Calculated properties

We ran transition-state theory on r²SCAN+rVV10 on an isolated Ni adatom at a close-packed step edge of Au(100) (remark: this method missed its lab check on barriers) and found that its hopping rate per path along the step edge, at its foot, at 25 °C is 330 s⁻¹, its hopping rate per path along the step edge, at its foot, at 100 °C is 37000 s⁻¹, its hopping rate per path along the step edge, at its foot, at 250 °C is 8.1e+06 s⁻¹ and its hopping rate per path along the step edge, at its foot, at 400 °C is 1.6e+08 s⁻¹.